First-principles data

DFT (PBEsol) run on Nb (Im-3m), oxygen interstitial at a screw dislocation with Burgers vector b = 1/2⟨111⟩, slip vector 1/2⟨111⟩, line sense along ⟨111⟩, one defect per 8.5 Å of dislocation length finished: distance from O to its nearest atom (in the bulk) = 2.03 Å, Löwdin charge of O (in the bulk) = -0.52 e
r2SCAN meta-GGA run on SiC (P6_3mc), oxygen on the carbon sublattice at the C core of a basal 90° Shockley partial, 4H polytype, Burgers vector 1/3⟨1-100⟩, line along ⟨11-20⟩, glide plane (0001), core structure: glide set, with the single-period reconstruction, one defect per 12.3 Å of line finished: distance from O to its nearest atom (in the bulk, charge +2) = 2.00 Å, Löwdin charge of O (in the bulk, charge +2) = -0.68 e
DFT (PBEsol) run on Al (Fm-3m), O_i at the 1/2⟨110⟩ 60° dislocation, b = 1/2⟨110⟩, line direction ⟨110⟩, slip plane (111), defect spacing of 8.5 Å along the line finished: distance from O to its nearest atom (at the core) = 1.90 Å, Löwdin charge of O (at the core) = -0.73 e, distance of its best site from the core's centre = 2.0 Å, excess Voronoi volume of its best site in the clean core = 5.5 %
r2SCAN meta-GGA run on gallium nitride GaN (P6_3mc), O interstitial at the perfect 1/3⟨11-20⟩(0001) screw dislocation, Burgers vector 1/3⟨11-20⟩, line along ⟨11-20⟩, core structure: shuffle set, in the middle of a six-membered ring, one defect per 12.7 Å of line finished: distance from O to its nearest atom (in the bulk, charge 0) = 1.46 Å, Löwdin charge of O (in the bulk, charge 0) = -0.47 e, relaxation volume (in the bulk, charge 0) = 10.5 Å³
r2SCAN meta-GGA run on aluminum nitride AlN (P6_3mc), O substituting for N at an a-type threading edge dislocation (TED), Burgers vector 1/3⟨11-20⟩, line along [0001], glide plane (1-100), core structure: 4 ring, one defect per 10.0 Å of line finished: distance from O to its nearest atom (at the core, charge +1) = 1.76 Å, Löwdin charge of O (at the core, charge +1) = -0.82 e, distance of its best site from the core's centre (charge +1) = 2.2 Å, excess Voronoi volume of its best site in the clean core (charge +1) = -3.2 %
r2SCAN meta-GGA run on C (Fd-3m), O interstitial at the Lomer dislocation, Burgers vector 1/2⟨110⟩, line along ⟨110⟩, glide plane (001), core structure: 5/7 ring, one defect per 10.1 Å of line (remark: the crystal between the cell's cores is strongly sheared) finished: distance from O to its nearest atom (in the bulk, charge 0) = 1.27 Å, Löwdin charge of O (in the bulk, charge 0) = -0.30 e, relaxation volume (in the bulk, charge 0) = 10.0 Å³